Within TM, a (100) film of SrScIn (about 7 Å thick (on the ordered crystal's own axes), with Al for the outermost In) is found to have a N(E) within ~0.2 eV of E_F of 1.026 states/eV per atom.
The (110) surface of Sc₅Pt₄Ga (space group P4/mmm) (9.3 Å film) was studied in hybrid DFT (HSE06), where its work function Φ equals 3.82 eV.
The (001) surface of Hf₂Zr₂C₃ (space group P1̄) (16.8 Å film) was studied in r2SCAN+SOC (remark: doubtful: it includes the strain energy of another functional's geometry), where its surface energy σ equals 2.16 J/m^2.
Within PET-OMat-S (machine-learned potential), FeCoNi (space group Pnma) is found to have a wavenumber of the lowest-lying optical phonon at the Brillouin zone centre (negative if imaginary) of 123.1 1/cm.
Within hybrid DFT (HSE06), the (010) surface of RaMg₂S₃ (space group Immm) (10.4 Å film) is found to have a surface energy σ of 0.43 J/m^2.
Sr₂Pt₄Zn₃Al (space group P4̄m2) was studied in DFT-PBEsol, where its N(E) within ~0.4 eV of E_F equals 0.335 states/eV per atom, its G_Hill equals 30.45 GPa, its Young's modulus E in the Hill approximation equals 83.29 GPa, its elastic modulus C11 equals 141.3 GPa, its elastic modulus C12 equals 66.97 GPa and its elastic modulus C13 equals 96.69 GPa.
A N substitutional on O (site 2 of 8) in ivsite (Na₃HS₂O₈) (1 in 32) was studied in DD-RSH-CAM, where its calculated HOMO-LUMO energy gap ΔE_HL equals 7.485 eV, its total spin moment m_s of the cell equals 1 Bohr magnetons and its maximum site-projected spin moment equals 0.639 Bohr magnetons.
A neutral Ag vacancy in NaAg₃S₂ (space group Fd3̄m) (24-atom cell, from the pure elements) was studied in AM05 (remark: doubtful: it includes the strain energy of another functional's geometry), where its defect formation energy equals 0.53 eV.
A Sn substitutional on C in Si₄CGe₃ (space group P3m1) (1 in 4) was studied in DFT (LDA) (remark: doubtful: it includes the strain energy of another functional's geometry), where its substitution energy equals -2.76 eV.
Within DFT (r2SCAN), a Zn substitutional on Al in LaYPd₄Al₂ (space group P6̄m2) (1 in 8) is found to have a substitution energy of 0.59 eV.
The (112̄0) surface of VW₂CN₂ (space group P6̄m2) (4.3 Å film) was studied in hybrid DFT (HSE06), where its N(E) within ~0.2 eV of E_F equals 0.523 states/eV per atom.
Within hybrid DFT (HSE06), a neutral Cd vacancy (site 1 of 2) in MgCd₂Te₃ (space group P2₁) (24-atom cell) (remark: doubtful) is found to have a total spin moment m_s of the cell of 2 Bohr magnetons.
Within SOGGA11, Co₇Pd₄Ni₃ (space group P3m1) is found to have a N(E) within ~0.4 eV of E_F of 1.254 states/eV per atom, a spin polarization near E_F of -53.26 % and a maximum site-projected spin moment of 1.787 Bohr magnetons.
Within HISS, an As substitutional on P in a sheet of NaAlP₂Se₆ (25% As) is found to have an ionization potential of 7.11 eV.
Within r2SCAN+D3(BJ), W₂ReS₅Se (space group Cm) is found to have an average spacing between adjacent layers of 6.197 Å.
A Pd substitutional on Co in Co₂AlSi₂ (space group P3̄m1) (1 in 12) was studied in DFT (r2SCAN), where its substitution energy equals 0.28 eV.